DFT results

| Formula | Symmetry | Method | Remark | Net magnetic moment [μB/atom] |
|---|---|---|---|---|
| Ba3PtO4 | Cmm2 | r²SCAN | - | 0.00 |
| Sm6Ge2RuS14 | P21 | r²SCAN | 4f moments left out | 0.00 |
| Re2Au7Al2Si2 | I4/mmm | r²SCAN | - | 0.00 |
| rock salt BaSe | - | HSE06 | - | 0.00 |
| BeB2O4 | Cc | r²SCAN | - | 0.00 |
| Cu2Zr7O16 | Fddd | r²SCAN | - | 0.00 |
| Ba4Zn4Ge19 | I-42m | r²SCAN | - | 0.00 |
| CsGaSb4Si2Se12 | Cc | r2SCAN+rVV10 | - | 0.00 |
| YIn3O6 | Ia-3 | HSE06 | - | 0.00 |
| NaBeN | P213 | r²SCAN | - | 0.00 |
| CaMgZr2N4 | R3m | r²SCAN | - | 0.00 |
| AcRh2Ge2 | P4/nmm | r²SCAN | - | 0.00 |
| NaAgBeSiS4 | I-4 | PBE0 | - | 0.00 |
| alpha-AgVO3 | C2/c | r²SCAN | - | 0.00 |
| BaThS4 | P21 | rev-vdW-DF2 | - | 0.00 |
| Li5ScF8 | P4332 | r²SCAN | - | 0.00 |